Simulation summary

Calculations on an O atom (bonded to 4 Zn; 3.04 Å from the defect) at interstitial H (charge -1; as H on metal; nearest metals Zn at 1.7 Å, Zn at 1.7 Å, Zn at 2.8 Å, Ga at 2.8 Å and Zn at 3.1 Å) in amorphous Ga-Zn oxide (Ga:Zn = 1:2) with r²SCAN (remark: such values missed their lab check; a learned potential made the glass; usually not the lowest form at this charge; the sign means little, as η is near 1) yield a ¹⁷O C_Q of -3.13 MHz and an electric-field-gradient (EFG) asymmetry η of 0.94. Calculations on the aqueous conversion of [Zr(C2H3O2)(OH)(H2O)6]²⁺ (dodecahedral, singlet, ligand bound by 1 carboxyl O) to [Zr(C2H3O2)(OH)(H2O)5]²⁺ (dodecahedral, singlet, ligand bound by 2 carboxyl O) (balanced by liquid water; ligand, in any protonation state: acetate) with ωB97M-V/SMD//B3LYP-D4 with no outer waters (remark: not checked against measurements) yield a change in standard Gibbs free energy at 25 °C of -21.4 kJ/mol. Calculations on HfCp2Me2 adsorbed on Si(100)-(2×1), with one OH and one H on each dimer, and every OH on the same side of the row (coverage 0.85 per nm², intact) with rev-vdW-DF2//r2SCAN+rVV10 (remark: not checked against measurements) yield an E_slab+ads − E_slab − E_ads,free of -0.71 eV. Calculations on the surface reaction Hacac(ads) → acac(ads) + H(ads) on Rh(111) (Hacac: acetylacetone (enol), acac: acetylacetonate) with optB88-vdW//rev-vdW-DF2 (remark: not checked against measurements) yield an energy change of the surface reaction, each species adsorbed on its own of -0.11 eV. Calculations on the gas-phase reaction TeH(NEt2) → TeH2 + EtN=CHMe with ωB97M(2)//PBE0-D3(BJ) (remark: not checked against measurements) yield a 298 K reaction enthalpy of 22.0 kJ/mol. Calculations on a substitutional Si impurity at a lattice site 3.0 Å beneath the (10-10) surface of Ru with BEEF-vdW on rescaled rev-vdW-DF2 geometries (remark: the same calculation in rev-vdW-DF2 missed its lab check on pure metals) yield a Si-for-Ru substitution energy vs. solid silicon and ruthenium of -0.30 eV and a solute segregation energy (zero at the corresponding site 4.6 Å deep, negative where this site is more stable) of 0.08 eV. Calculations on methoxo(methyl)bis(methylcyclopentadienyl)hafnium adsorbed on a full inhibitor layer of acetic acid (bound by AcOH → C2H3O2* + ½ H2; 6.7 per nm²) on Cu (111), bare (1.48 nm² of surface per supercell) with optB88-vdW//r2SCAN+rVV10 (remark: not checked against measurements) yield a molecular adsorption energy, E(surface + molecule) − E(surface) − E(molecule) of -0.80 eV. Calculations on Zr5Pb3Si [P63/mcm] (r2SCAN structure) with r²SCAN yield a ballistic conductance per unit area across the (0001) plane of 0.403 ×10¹⁵ S/m², a ballistic conductance per unit area across the (10-10) plane of 0.254 ×10¹⁵ S/m², a ballistic conductance per unit area across the (11-20) plane of 0.258 ×10¹⁵ S/m² and a ballistic conductance per unit area across the (10-11) plane of 0.371 ×10¹⁵ S/m². Calculations on the vacancy-hydrogen pair (V_Si–Hᵢ) in zinc blende Si₀.₅Ge₀.₅ (an ordered alloy, charge -2, spin 1/2, about Cs symmetry, nucleus: Si with 4 Ge at 2.41 to 2.47 Å, 2.47 Å from the atom with the most spin, mean of 2 alike) with DD-PBE0 on HSE06 geometries yield a Voronoi spin population of the atom of 0.065 electrons. With LAK + Landauer transport, we obtain for the bcc Mo(110) / 4 atomic planes of hcp Ti(0001) / hcp Ru(0001) junction (bottom layer first, near-coincidence cell with 11, 10 and 12 surface unit cells, strain no more than 3.6%, twist angles between neighbouring crystals' close-packed directions θ1 = 0°, θ2 = 28°) (remark: the same calculation in r2SCAN missed its lab check on sharp joins of pure metals; an idealized interface) an area-specific resistance of 2.86 fΩ m², an electron reflection coefficient R (mean), bottom Mo side incidence of 75.4 %, a mean electron reflection probability for incidence from the upper Ru of 83.5 % and a ballistic Landauer conductance per unit area of 0.2778 ×10¹⁵ S/m². With B2GP-PLYP-D3(BJ)//ωB97X-D3(BJ), we obtain for the gas-phase atomization of TiF to Ti + F (remark: not checked against measurements; a ground state's spin is unsure) a BDE at 0 K of 5.70 eV. With HSE06, we obtain for arsenic substituting for nitrogen (AsN) in beta-silicon nitride [P6₃/m, hexagonal] (charge +1, spin 1/2, on the N site with 3 Si at a mean 1.73 Å, about C3h symmetry, nucleus: N with 3 Si at 1.73 Å, 5.77 Å from the atom with the most spin, mean of 2 alike) (remark: this charge is never the stable one) a ¹⁴N isotropic hyperfine coupling constant of 0.56 MHz, a dipolar hyperfine coupling T of ¹⁴N (A∥ = A_iso + 2T) of 0.32 MHz, a ¹⁴N quadrupole coupling constant e²qQ/h of -2.23 MHz, an EFG asymmetry (Vxx − Vyy)/Vzz of 0.00, a Voronoi spin population of the atom of 0.005 electrons and a spin-up minus spin-down p occupation in the atom's PAW sphere of 0.004 electrons.